First-principles data

Task: estimate the PBEsol ΔSCF on r2SCAN+rVV10 geometries result for a surface Ge atom (bonded to 3 Si, and to B of the adsorbate; 0.4 Å below the adsorbate-free surface's top heavy atom) beside reacted BCl3 (split into BCl2 (on Ge) and Cl (on Si)) on bare Si0.5Ge0.5(100) in the p(2×2) buckled-dimer reconstruction (coverage 0.82 per nm²) (remark: its lab check passed, but had no case like this; one random arrangement of the alloy; a 3p hole stands in for the 3d one; other products may be lower).
Answer: Ge 3d5/2 binding energy (referenced to the vacuum level of the adsorbate-free surface, calibrated to one measured line) 34.00 eV and ΔBE(Ge 3d5/2) vs. the substrate peak 0.08 eV

Task: estimate the HSE06 ΔSCF on r2SCAN+rVV10 geometries result for a surface Ge atom (bonded to 3 Ge, and to Hf of the adsorbate; 0.5 Å below the adsorbate-free surface's top heavy atom) beside intact adsorbed HfI4 on p(2×2) asymmetric-dimer reconstruction of clean Ge(100) (coverage 0.78 per nm²) (remark: its lab check passed, but had no case like this; a 3p hole stands in for the 3d one).
Answer: Ge 3d5/2 binding energy (referenced to the vacuum level of the adsorbate-free surface, calibrated to one measured line) 33.62 eV and ΔBE(Ge 3d5/2) vs. the substrate peak -0.20 eV